Simulation summary

crystal  symmetry  system  theory  remark  result
Hf2PdZn  P4/mmm  -  DFT-LDA  -  near-Fermi-level density of states (DOS, window half-width ≈ 0.4 eV) 0.770 states/eV per atom
tetragonal Bi2 Zn1  I4/mmm, #139  -  LAK  -  near-Fermi-level density of states (DOS, window half-width ≈ 0.4 eV) 0.430 states/eV per atom
RuRhCo2  P3m1  -  SCAN  -  near-Fermi-level density of states (DOS, window half-width ≈ 0.4 eV) 0.967 states/eV per atom; spin polarization around the Fermi energy -17.84 %; maximum atom-resolved spin moment 1.936 Bohr magnetons
Zr2MoWN4  P-6m2  3 + 3 superlattice  GGA-PBE  -  near-Fermi-level density of states (DOS, window half-width ≈ 0.4 eV) 0.418 states/eV per atom
monoclinic Ag1 Cu1 Ni1 Sn1  Pm, #6  -  GGA-PBE  -  near-Fermi-level density of states (DOS, window half-width ≈ 0.4 eV) 0.439 states/eV per atom
orthorhombic B1 Co1  Cmcm, #63  -  rev-vdW-DF2  -  near-Fermi-level density of states (DOS, window half-width ≈ 0.4 eV) 0.467 states/eV per atom
Hf2S2TeSe  P3m1  1 + 1 superlattice  GGA-PBEsol  -  near-Fermi-level density of states (DOS, window half-width ≈ 0.4 eV) 0.179 states/eV per atom
Ni2Cu2AlIn  P3m1  1 + 1 superlattice  PW91  -  near-Fermi-level density of states (DOS, window half-width ≈ 0.4 eV) 0.643 states/eV per atom
cubic Be4 Cu1 Mg1  F-43m, #216  -  GGA-PBE  -  near-Fermi-level density of states (DOS, window half-width ≈ 0.4 eV) 0.213 states/eV per atom
trigonal Ba1 P2 Pt2 Sr1  P-3m1, #164  -  GGA-PBE  -  near-Fermi-level density of states (DOS, window half-width ≈ 0.4 eV) 0.478 states/eV per atom
trigonal N2 Nb1 Ta1  P321, #150  -  LDA+SOC  -  near-Fermi-level density of states (DOS, window half-width ≈ 0.4 eV) 0.127 states/eV per atom
monoclinic B6 Fe4 Ni1 Pt1  C2/m, #12  superlattice period 2 + 2  GGA-PBE  doubtful: the average over energy may be far from the value at the Fermi level itself, and can even change the other way  near-Fermi-level density of states (DOS, window half-width ≈ 0.4 eV) 0.551 states/eV per atom; spin polarization around the Fermi energy -24.61 %
trigonal Pt2 S1 Se1 Te2  P3m1, #156  superlattice period 1 + 1  rSCAN  -  near-Fermi-level density of states (DOS, window half-width ≈ 0.4 eV) 0.260 states/eV per atom
hexagonal Nb1 S2 Se2 W1  P-6m2, #187  superlattice period 2 + 2  PBE+D3(BJ)  doubtful  near-Fermi-level density of states (DOS, window half-width ≈ 0.4 eV) 0.417 states/eV per atom
cubic Al1 Sn1 Zr6  Pm-3, #200  -  rSCAN  -  near-Fermi-level density of states (DOS, window half-width ≈ 0.4 eV) 1.174 states/eV per atom
orthorhombic Pb4 Pd1  Ccce, #68  -  GGA-PBE  -  near-Fermi-level density of states (DOS, window half-width ≈ 0.4 eV) 0.530 states/eV per atom
Cd4MgZnN4  P4/mmm  1 + 1 superlattice  TPSS  -  near-Fermi-level density of states (DOS, window half-width ≈ 0.4 eV) 0.179 states/eV per atom
tetragonal Ba2 O6 Sn1 Ta1  P4/mmm, #123  -  SCAN  -  near-Fermi-level density of states (DOS, window half-width ≈ 0.4 eV) 0.142 states/eV per atom
tetragonal Bi1 Hf1 Zn1  P4/mmm, #123  superlattice period 1 + 1  GGA-PBEsol  -  near-Fermi-level density of states (DOS, window half-width ≈ 0.4 eV) 0.605 states/eV per atom
TaNb2C3  Cm  -  WC  -  near-Fermi-level density of states (DOS, window half-width ≈ 0.4 eV) 0.763 states/eV per atom
MoSiC2  P63mc  -  GGA-PBEsol  -  near-Fermi-level density of states (DOS, window half-width ≈ 0.4 eV) 0.448 states/eV per atom
MnP-type PdGe  Pnma, #62  -  GGA-PBE  -  near-Fermi-level density of states (DOS, window half-width ≈ 0.4 eV) 0.295 states/eV per atom
tetragonal Ir1 Pd1  P4/mmm, #123  superlattice period 1 + 1  GGA-PBE  -  near-Fermi-level density of states (DOS, window half-width ≈ 0.4 eV) 1.287 states/eV per atom
tetragonal Cu1 In1 Mn1 Ni1  P4/nmm, #129  superlattice period 1 + 1  LAK  -  near-Fermi-level density of states (DOS, window half-width ≈ 0.4 eV) 0.404 states/eV per atom; spin polarization around the Fermi energy -30.21 %; maximum atom-resolved spin moment 3.909 Bohr magnetons